compound	symmetry	case	theory	result
cubic Pt	No. 225	S interstitial at the (1/2)⟨110⟩ dislocation of 60° character, b = 1/2⟨110⟩, line direction ⟨110⟩, slip plane (111), defect spacing of 8.3 Å along the line	GGA-PBEsol	shortest bond length of S at the dislocation core 2.24 Å; net charge of S at the dislocation core from Löwdin population analysis 0.13 e; separation between the most favourable binding site and the centre of the dislocation core 1.9 Å; percentage excess in Voronoi volume at its preferred site in the pristine core 5.4 %
cubic Ta	No. 229	S_i at the 71° mixed 1/2⟨111⟩ dislocation, b = 1/2⟨111⟩, line direction ⟨111⟩, slip plane (110), defect spacing of 8.5 Å along the line	GGA-PBEsol	nearest-neighbor distance of S in the bulk 2.22 Å; q_Löwdin(S), bulk 0.30 e